PbSe2Sr(110) (P4/mmm, #123), 15.4-Å-thick slab by DFT-HSE06 → electron affinity χ 3.09 eV
Pt2S2Se4Sn (C2/m, #12), freestanding sheet, 1L by HSE06+D3 → electron affinity χ 4.25 eV
BaCdOPo(11-20) (P63mc, #186), 8.9-Å-thick slab by DFT-r2SCAN → electron affinity χ 2.61 eV
AISe(010) (Pna21, #33), 12.8-Å-thick slab by DFT-PBEsol → electron affinity χ 4.73 eV